Calculated properties

Mn2N (Pnnm), -1% biaxial strain in the (001) plane; MS2; net magnetization: 1.5 Bohr magnetons per atom
Mg2In3MnS8 (#166); HLE17; net magnetization: 0.3 Bohr magnetons per atom
FeMoB2 (Amm2); DFT-PBEsol; net magnetization: 0.4 Bohr magnetons per atom
MnZn (#123), on the lattice of MnAl; DFT-PBEsol; net magnetization: 1.4 Bohr magnetons per atom
MnFe2Al (F-43m); r2SCAN-L (remark: not the ground state); net magnetization: 1.9 Bohr magnetons per atom; vs expt.: MnFe2Al (L21): saturation moment per atom 0.395 μB (spontaneous magnetisation at 4.2 or 5 K)
CrMoN2 (#123), at 6 GPa; PBEsol+SOC; net magnetization: 0.5 Bohr magnetons per atom
CrHg3 (#139); DFT-r2SCAN (remark: not the ground state); net magnetization: 0.0 Bohr magnetons per atom
Fe3AlGe2 (#191), spins alternating (0001) planes; rMS-RPBEl; net magnetization: 0.0 Bohr magnetons per atom